Simulation summary

[mBEEF] ordered ZrVGe0.5Si0.5 (space group P4mm, #99): DOS near EF (about ±0.4 eV) = 0.508 states/eV per atom
[HSE03] LaCePt8 (space group P4/mmm, #123), periodic 1/1 multilayer: DOS near EF (about ±0.4 eV) = 0.828 states/eV per atom
[vdW-DF2] Cr2TiTe2Se2 (space group Cm), 1 + 1 superlattice: DOS near EF (about ±0.4 eV) = 0.539 states/eV per atom, near-EF spin polarization = 38.94 %, maximum local spin moment = 3.273 μ_B
[DFT-r2SCAN] BaCo2GaAs (space group Cmme, #67), periodic 2/2 multilayer (remark: doubtful): DOS near EF (about ±0.4 eV) = 0.602 states/eV per atom, near-EF spin polarization = -6.29 %, maximum local spin moment = 0.934 μ_B